amorphous SiO₂ with 4.1 OH per 100 Å² of surface, reaction O-[C5H15N2Si]* + Hf(NMe2)4 → O-Hf(NMe2)3* + [C5H15N2Si]NMe2 (Hf(NMe2)4 = tetrakis(dimethylamido)hafnium) at a full inhibitor layer of tris(dimethylamino)(methyl)silane (bound by SiMe(NMe2)3 + H* → SiC5H15N2* + C2H7N; 1.4 per nm²), surface cell area 1.45 nm², p = 10 Pa | transition-state theory on rev-vdW-DF2//r2SCAN+rVV10 (remark: not checked against measurements; from a constrained structure, not a true saddle; one patch of a glass that a learned potential made; the slab has a lower form; the true top may be higher; with estimated vibrations) | log10 of the forward rate constant from the adsorbed state (s⁻¹) at 250 °C: -7.0
clean Ru(0001), reaction [C2H3O2]* + Ru(tmm)(CO)3 → [C2H3O2]Ru(tmm)(CO)2* + CO (Ru(tmm)(CO)3 = tricarbonyl(trimethylenemethane)ruthenium) at a full inhibitor layer of acetic acid (bound by AcOH → C2H3O2* + ½ H2; 7.6 per nm²), less one molecule per cell,, surface cell area 1.57 nm², p = 10 Pa | transition-state theory on optB88-vdW//r2SCAN+rVV10 (remark: not checked against measurements; an unconfirmed saddle; with estimated vibrations) | log10 of the forward rate constant from the adsorbed state (s⁻¹) at 250 °C: -9.0
amorphous Al₂O₃ with 7.2 OH per 100 Å² of surface, reaction O-H* + Ru(EtCp)(NC4H4) → O-Ru(NC4H4)* + EtCpH (Ru(EtCp)(NC4H4) = (ethylcyclopentadienyl)(pyrrolyl)ruthenium), surface cell area 1.11 nm², p = 10 Pa | transition-state theory on optB88-vdW//r2SCAN+rVV10 (remark: r2SCAN+rVV10 missed its lab check on sticking probabilities; a lower path may exist; one patch of a glass that a learned potential made; the slab has a lower form; with estimated vibrations) | log10 of the forward rate constant from the adsorbed state (s⁻¹) at 250 °C: -10.4
amorphous HfO2 with 6.7 OH per nm², reaction [C5H7O2]* + HfI4 → I* + [C5H7O2]HfI3* at a full inhibitor layer of acetylacetone (enol) (bound by Hacac + OH* → C5H7O2* + H2O; 3.3 per nm²), less one molecule per cell,, 1.19 nm² cell, gas at 10 Pa | transition-state theory on optB88-vdW//r2SCAN+rVV10 (remark: not checked against measurements; from a constrained structure, not a true saddle; one patch of a glass that a learned potential made; the constraint may raise the top; with estimated vibrations) | log10 of the forward rate constant from the adsorbed state (s⁻¹) at 250 °C: -5.2
amorphous Si3N4 with 4.3 NH2 and 4.3 NH per nm², reaction Mo(CO)6 → MoC6O6(NH2)* (in which the surface's Si-N bond parts, with what it took from the surface in brackets) at a full inhibitor layer of butanoic acid (bound by nPrCOOH + NH2* → C4H7O2* + NH3; 4.3 per nm²), 1.16 nm² cell, gas at 10 Pa | transition-state theory on optB88-vdW//r2SCAN+rVV10 (remark: not checked against measurements; an unconfirmed saddle; its edge-sharing tetrahedra may be unusually reactive; one patch of a glass that a learned potential made; the slab has a lower form; with estimated vibrations) | log10 of the forward rate constant from the adsorbed state (s⁻¹) at 250 °C: -11.1
bare Cu(100), reaction BuSH → SH* + C4H9* (BuSH = butanethiol), 1.01 nm² cell, gas at 10 Pa | transition-state theory on optB88-vdW//r2SCAN+rVV10 (remark: r2SCAN+rVV10 missed its lab check on sticking probabilities; with estimated vibrations) | log10 of the forward rate constant from the adsorbed state (s⁻¹) at 250 °C: 4.0
bare TiN(100) surface, reaction SiMe(NMe2)3 → C7H20N3Si* + H* (by C-H scission, with the H going to the surface's N; SiMe(NMe2)3 = tris(dimethylamino)(methyl)silane), surface cell area 1.16 nm², p = 10 Pa | transition-state theory on rev-vdW-DF2//r2SCAN+rVV10 (remark: this method missed its lab check on sticking probabilities; with estimated vibrations) | log10 of the forward rate constant from the adsorbed state (s⁻¹) at 250 °C: 2.1
clean Mo(110), reaction CF3C2H4SH → C3H4F3S* + H* (by C-H scission), surface cell area 1.12 nm², p = 10 Pa | transition-state theory on rev-vdW-DF2//r2SCAN+rVV10 (remark: this method missed its lab check on sticking probabilities; with estimated vibrations) | log10 of the forward rate constant from the adsorbed state (s⁻¹) at 250 °C: 7.1
hydroxylated monoclinic ZrO2(-111), with 4.5 bridging OH per nm², carrying the product of O-H* + MoO2Cl2 → O-MoO2Cl* + HCl, reaction MoO2Cl* + H2 → (MoO2Cl·H2)* (with its H-H bond parted), surface cell area 1.33 nm², p = 10 Pa | transition-state theory on optB88-vdW//r2SCAN+rVV10 (remark: not checked against measurements; the precursor's own reaction is doubtful; with estimated vibrations) | log10 of the forward rate constant from the adsorbed state (s⁻¹) at 250 °C: -7.3
Cu2O(100) with 5.6 bridging OH per nm² (a model of copper's native oxide), reaction HfCpCl3 → Hf(C5H5)Cl2* + Cl* (with one of the surface's OH pulled off it and onto the Hf, so that the unit has no bond to the surface; HfCpCl3 = trichloro(cyclopentadienyl)hafnium), 1.43 nm² cell, gas at 10 Pa | transition-state theory on optB88-vdW//r2SCAN+rVV10 (remark: r2SCAN+rVV10 missed its lab check on sticking probabilities; an approximate top, which may be no true saddle; includes a rearrangement of the surface; with estimated vibrations) | log10 of the forward rate constant from the adsorbed state (s⁻¹) at 250 °C: 12.2
amorphous TiO₂ with 4.1 OH per 100 Å² of surface, reaction O-[C4H12NSi]* + MoCl5 → O-MoCl4* + [C4H12NSi]Cl* at a full inhibitor layer of bis(dimethylamino)dimethylsilane (bound by SiMe2(NMe2)2 + H* → SiC4H12N* + C2H7N; 2.0 per nm²), less one molecule per cell,, surface cell area 1.46 nm², p = 10 Pa | transition-state theory on HSE06-D3(BJ)//r2SCAN+rVV10 (remark: not checked against measurements; an unconfirmed saddle; one patch of a glass that a learned potential made; with estimated vibrations) | log10 of the forward rate constant from the adsorbed state (s⁻¹) at 400 °C: 1.5